Within r²SCAN+rVV10, the reaction [C4H9S]* + MoCl5 → Cl* + [C4H9S]MoCl4 at a full inhibitor layer of butanethiol (bound by BuSH → C4H9S* + H*; 5.1 per nm²) on bare TiSi2(001) in the C54 phase (1.57 nm² periodic slab model) (remark: not checked against measurements; other bonds change too; the slab has a lower form) is found to have an adsorbed-product state energy with respect to the isolated reactants of -1.86 eV and a ΔE, separated reactants → separated products of -0.17 eV.

Within r²SCAN+rVV10//rev-vdW-DF2, the reaction N2H4* → NH2NH* + H* on Mo(110) precovered with 2.3 (Cp) per nm² (1.75 nm² cell) (remark: not checked against measurements) is found to have a ΔE_rxn (species adsorbed separately) of -1.58 eV.

Within optB88-vdW//r²SCAN+rVV10, the reaction HfCl4 → HfCl3* + Cl* at a full inhibitor layer of hexanethiol (bound by HexSH → C6H13S* + ½ H2; 5.7 per nm²), less one molecule per cell, on pristine Ru(0001) (1.57 nm² periodic slab model) (remark: not checked against measurements; the inhibitors move aside, over an unknown barrier) is found to have an adsorbed-product state energy with respect to the isolated reactants of -0.86 eV.

The reaction [C2H3O2]* + AlMe2(OiPr) → Me* + [C2H3O2]AlMe(OiPr)* (AlMe2(OiPr) = isopropoxodimethylaluminium) at a full inhibitor layer of acetic acid (bound by AcOH → C2H3O2* + ½ H2; 6.7 per nm²) on pristine Cu(111) (1.48 nm² periodic slab model) was studied in r²SCAN+rVV10 (remark: not checked against measurements; a chelated product may be lower), where its adsorbed-product state energy with respect to the isolated reactants equals -1.98 eV.